{"formula": "amorphous InGaZnO4 generated with a cooling rate of 270 K/ps", "case": "Ga atom (bonded to 4 O; 2.35 Å from the defect) at interstitial H (charge -1; as H on metal; nearest metals Zn at 1.6 Å, In at 2.1 Å, Ga at 2.3 Å, Ga at 2.9 Å and Ga at 3.0 Å)", "xc": "r2SCAN", "remark": "not checked against measurements; a learned potential made the glass; usually not the lowest form at this charge; without the cell's charged background, about 0.2 eV higher per unit of positive charge; with the core hole its sign may differ", "initial-state ΔBE(Ga 1s) vs. the Ga mean in the defect-free film [eV]": -0.03, "defect-induced initial-state shift in the Ga 1s binding energy of the same atom [eV]": -0.06}